At the hybrid DFT (HSE06) level, wolframite-type MnMoO$_{4}$ (space group P2/c) (remark: in its own antiferromagnetic order) shows a magnetization M of 0.00 μB/atom.
At the r2SCAN+D4 level, In$_{2}$Te$_{3}$ (space group Imm2) shows a computed minimum direct energy gap of 0.64 eV. When In2Te3 (F-43m) is measured, the smallest direct gap is 1.14 eV (298 K).